First-principles data

A (100) slab of Cl2Cs2F4Pt (I4/mmm) (10.4 Å thick film) was studied in MGGAC, where its VBM depth below vacuum equals 7.40 eV. Within MACE-MPA-0 (machine-learned potential), a neutral missing Ga atom (site 1 of 2) in Ga2HgS2Se2 (P1) (relative to the pure elements, supercell of 35 atoms) is found to have a formation enthalpy of 3.60 eV. The (110) surface of CrZn4 (I4/m) (12.6 Å film) was studied in r2SCAN+rVV10 (remark: doubtful: it includes the strain energy of another functional's geometry), where its surface energy equals 1.26 J/m². Ag incorporated on the Cd sublattice in Cd2RaSb2 (P-3m1) (site fraction 1/12) was studied in mBEEF, where its calculated electronic gap between occupied and empty levels equals 0.000 eV.